Simulation summary

cubic Nb3Ni in Pm-3n, neutral niobium antisite on the nickel site, 32-atom cell
functional: r2SCAN
mean outward relaxation of the nearest neighbours around the defect: 0.049 Å
maximum host-atom displacement: 0.050 Å

trigonal ordered Mg0.5Cd0.5S in P3m1, neutral cadmium antisite on the magnesium site (site 2 of 2), 32-atom cell
functional: r2SCAN
mean outward relaxation of the nearest neighbours around the defect: 0.080 Å
maximum host-atom displacement: 0.101 Å

orthorhombic RhPtAl2 in Cmmm, neutral rhodium antisite on the platinum site, 32-atom cell
functional: r2SCAN
mean outward relaxation of the nearest neighbours around the defect: -0.014 Å
maximum host-atom displacement: 0.053 Å

tetragonal IrPdNi2Si2 in P4mm, neutral palladium antisite on the nickel site, 24-atom cell
functional: r2SCAN
mean outward relaxation of the nearest neighbours around the defect: 0.056 Å
maximum host-atom displacement: 0.072 Å

tetragonal Sc4IrPd3 in P4/mmm, neutral palladium antisite on the scandium site (next to 8 Pd and 6 Sc), 32-atom cell
functional: r2SCAN
mean outward relaxation of the nearest neighbours around the defect: 0.000 Å
maximum host-atom displacement: 0.260 Å

trigonal ordered MoS1.75Se0.25 in P3m1, neutral missing molybdenum atom (site 4 of 4), 36-atom cell
functional: r²SCAN+D3(BJ)
mean outward relaxation of the nearest neighbours around the defect: 0.071 Å
maximum host-atom displacement: 0.102 Å

tetragonal La2Ni4AgP3 in P-4m2, neutral silver antisite on the nickel site (site 1 of 3), 30-atom cell
functional: r2SCAN
mean outward relaxation of the nearest neighbours around the defect: 0.171 Å
maximum host-atom displacement: 0.171 Å

tetragonal Y5PtS4 in I4/mmm, neutral missing yttrium atom (next to 1 Pt and 5 S), 30-atom cell
functional: PBEsol
mean outward relaxation of the nearest neighbours around the defect: 0.033 Å
maximum host-atom displacement: 0.114 Å

monoclinic Cd5B3O9F in Cm, neutral missing oxygen atom (site 1 of 5), 36-atom cell
functional: r2SCAN
mean outward relaxation of the nearest neighbours around the defect: -0.125 Å
maximum host-atom displacement: 0.746 Å

trigonal La3NiAl5 in P31m, neutral missing aluminum atom (6-fold site), 27-atom cell
functional: r2SCAN
mean outward relaxation of the nearest neighbours around the defect: 0.172 Å
maximum host-atom displacement: 0.325 Å

trigonal GaB2P3 in P3m1, neutral missing phosphorus atom (site 6 of 6), 48-atom cell
functional: r2SCAN
mean outward relaxation of the nearest neighbours around the defect: 0.695 Å
maximum host-atom displacement: 0.820 Å

triclinic InGeBr3 in P-1, neutral missing indium atom, 30-atom cell
functional: PBEsol
mean outward relaxation of the nearest neighbours around the defect: 0.034 Å
maximum host-atom displacement: 0.202 Å

monoclinic Nb3Mo5CN7 in Pm, neutral carbon antisite on the nitrogen site (site 3 of 7), 32-atom cell
functional: r2SCAN
mean outward relaxation of the nearest neighbours around the defect: -0.005 Å
maximum host-atom displacement: 0.026 Å

orthorhombic Ta5W6Mo in Immm, neutral tantalum antisite on the tungsten site (next to 1 Mo and 7 Ta), 24-atom cell
functional: r2SCAN
mean outward relaxation of the nearest neighbours around the defect: 0.025 Å
maximum host-atom displacement: 0.030 Å

cubic Ta7Mo in Im-3m, neutral missing tantalum atom (next to 2 Mo and 6 Ta), 32-atom cell
functional: r2SCAN
mean outward relaxation of the nearest neighbours around the defect: -0.156 Å
maximum host-atom displacement: 0.198 Å

monoclinic HfTiMo2N2 in Pm, neutral molybdenum antisite on the titanium site, 24-atom cell
functional: r2SCAN
mean outward relaxation of the nearest neighbours around the defect: 0.037 Å
maximum host-atom displacement: 0.054 Å

orthorhombic K4Ag2SbBi in Amm2, neutral missing antimony atom, 32-atom cell
functional: r2SCAN
mean outward relaxation of the nearest neighbours around the defect: -0.090 Å
maximum host-atom displacement: 0.187 Å

Hf4ZnGaN2 in P-6m2, neutral Ga vacancy, 32-atom cell
functional: r2SCAN
mean outward relaxation of the nearest neighbours around the defect: -0.019 Å
maximum host-atom displacement: 0.068 Å

NaAsS2 in Cc, neutral As-on-Na antisite, 32-atom cell
functional: r2SCAN
mean outward relaxation of the nearest neighbours around the defect: -0.090 Å
maximum host-atom displacement: 1.225 Å

trigonal Hf2ZrNb2S10 in P3m1, neutral missing sulfur atom (site 9 of 10), 45-atom cell
functional: r²SCAN+D3(BJ)
mean outward relaxation of the nearest neighbours around the defect: 0.391 Å
maximum host-atom displacement: 0.423 Å

tetragonal VNi6Si in P4/mmm, neutral missing vanadium atom, 32-atom cell
functional: r2SCAN
mean outward relaxation of the nearest neighbours around the defect: 0.000 Å
maximum host-atom displacement: 0.029 Å

rhombohedral In5Ga2As7 in R3m, neutral missing indium atom (site 2 of 5), 42-atom cell
functional: r2SCAN
mean outward relaxation of the nearest neighbours around the defect: -0.301 Å
maximum host-atom displacement: 0.366 Å

Ti7VC2N6 in P1, neutral Ti vacancy (site 6 of 7), 32-atom cell
functional: r2SCAN
mean outward relaxation of the nearest neighbours around the defect: 0.054 Å
maximum host-atom displacement: 0.113 Å

cubic Ti3Ir in Fm-3m, neutral missing titanium atom (next to 8 Ti), 32-atom cell
functional: r2SCAN
mean outward relaxation of the nearest neighbours around the defect: -0.135 Å
maximum host-atom displacement: 0.135 Å